DFT results

Sn3PbF4Br4 (Cm, No. 8) was studied in SOGGA (remark: doubtful: it includes the strain energy of another functional's geometry), where its energy of mixing ΔE_mix (reference states: SnFBr and PbFBr, both in space group P21/m) equals -0.054 meV per atom.